Simulation summary

Formula, Case, Method, Remark, Harmonic vibrational frequency [cm⁻¹], ν̃_harm with H replaced by ²H [cm⁻¹]
α-cristobalite SiO2(101) with 4.9 single silanols per nm², "band of the Si-O stretch of OH bonded to Si (one mode per cell) at the reacting site before the step O-HfCl(OH)2* + H2O → O-Hf(OH)3* + HCl (earlier: HfCl4 binds at O-H and loses Cl as HCl, then H2O replaces the grafted group's Cl with OH, releasing HCl (twice)), 1.6 nm² cell", r2SCAN+rVV10, such values missed their lab check in r2SCAN+rVV10, 958, 958